With PBE, we obtain for Cd2BiTaO6 (R-3) (remark: doubtful) an orientationally averaged effective hole mass (harmonic average) of 0.724 m_0.

With PBE, we obtain for the copper gallium tungsten oxide CuGaW2O8 (P2, No. 3) (remark: doubtful) an orientationally averaged effective hole mass (harmonic average) of 3.280 m_0.

Calculations on Ba3B2As4 (P2_12_12_1, No. 19) (biaxially strained by -1% in the (010) plane) with PBEsol yield an orientationally averaged effective hole mass (harmonic average) of 1.375 m_0, a strain energy of 0.929 meV atom⁻¹ and an average in-plane stress (tensile positive) of -0.502 GPa.

With PBEsol, we obtain for the potassium tantalum oxide K3TaO8 (I-42m, No. 121) (+1.5% biaxial strain in (001), no Poisson relaxation) (remark: doubtful: two programs disagree under PBEsol) an orientationally averaged effective hole mass (harmonic average) of 4.014 m_0.

With PBEsol, we obtain for CdZn3SeTe3 (Pmm2, No. 25) an orientationally averaged effective hole mass (harmonic average) of 0.171 m_0, a Hill shear modulus of 21.67 GPa, a modulus of elasticity (Hill average) of 56.94 GPa, an isotropic Poisson ratio (VRH) of 0.314 and a polycrystalline longitudinal elastic wave velocity v_l of 3.736 km/s.

Calculations on W2Mo2SSe7 (Pm, No. 6) (biaxially strained by +1.5% in the (001) plane) with r²SCAN+D3(BJ) yield an orientationally averaged effective hole mass (harmonic average) of 0.783 m_0, a strain energy of 6.439 meV atom⁻¹ and an average in-plane stress (tensile positive) of 3.439 GPa.

With LAK, we obtain for B1 sodium bromide (biaxially strained by -3.6% in the (001) plane) an orientationally averaged effective hole mass (harmonic average) of 0.984 m_0, a strain energy of 17.45 meV atom⁻¹ and an average in-plane stress (tensile positive) of -3.441 GPa.

With PBEsol, we obtain for Ag2Cu2TeO6 (C2/m) an orientationally averaged effective hole mass (harmonic average) of 2.226 m_0 and a maximum atom-resolved spin moment of 0.530 μ_B.

Calculations on BaCaTi2O6 (Fm-3m) (-1.5% biaxial strain in the (111) plane) with r2SCAN (remark: doubtful: the result may have an error that comes from the set-up or the analysis) yield an orientationally averaged effective hole mass (harmonic average) of 1.166 m_0.

Calculations on SnCSi2O8 (C2, No. 5) with SCAN (remark: doubtful) yield an orientationally averaged effective hole mass (harmonic average) of 3.572 m_0.

Calculations on SnS2 (Fd-3m) (+0.8% uniaxial strain along [111]) with PBEsol yield an orientationally averaged effective hole mass (harmonic average) of 0.814 m_0, a strain energy of 0.339 meV atom⁻¹ and a uniaxial stress (tension positive) of 0.644 GPa.

With WC, we obtain for the gallium aluminum nitride GaAlN2 (Pmn2_1, No. 31) (-2.4% [100] uniaxial strain) an orientationally averaged effective hole mass (harmonic average) of 0.565 m_0.